Calculated properties

| Crystal | System | Theory | Remark | Activation barrier from the separately adsorbed reactants [eV] |
|---|---|---|---|---|
| *CH$_2$CC + *O → *CHCC + *OH on Mo(321) | - | RPBE//rev-vdW-DF2 | - | 1.51 |
| acac* + HCOOH* → Hacac* + HCOO* on Ru(10$\bar{1}$1) | Hacac: acetylacetone (enol), acac: acetylacetonate | optB88-vdW//rev-vdW-DF2 | the same calculation in rev-vdW-DF2 missed its lab check | 0.30 |
| *CH$_3$C(O)CHCHCHCH + *O → *CH$_3$C(O)CHCHCHC + *OH on Rh(211) | - | r2SCAN+rVV10//rev-vdW-DF2 | the same calculation in rev-vdW-DF2 missed its lab check; the slab's lower magnetic state isn't used | 0.63 |